Formula, Symmetry, Method, Calculated band gap [eV]
Pt2Pd2GeSi3, Pm, vdW-DF, 0.0